DFT results

Q: What does DFT (PBE) give for MgSnO$_2$ [P4/nmm, No. 129]?
A: The energy relative to the Imma ordering is -22.65 meV/atom.